Computed values

HSE06 predicts that CdSiN2 [Pmc21] has a formation energy of -0.52 eV per atom.